According to r2SCAN meta-GGA, AlBAs2 (No. 156) has a theoretical band gap of 0.00 eV. At the PET-OMat-S (machine-learned potential) level, ordered Ge0.5Si0.5O2 (No. 173) (at 9 gigapascals) shows a volume of 14.5 Å³/atom. At the SevenNet-l3i5 (machine-learned potential) level, Zr2Co2In (P4/mbm) (+3% uniaxial strain along [100]) shows an energy relative to the unstrained cell of 2.821 meV/atom and a uniaxial stress, positive in tension of 1.775 GPa. According to DFT (PBE), YSc2AlN4 (P1) (P1 order with 58% unlike pairs) (remark: doubtful: it includes the strain energy of another functional's geometry) has an energy of formation of -1.52 eV/atom.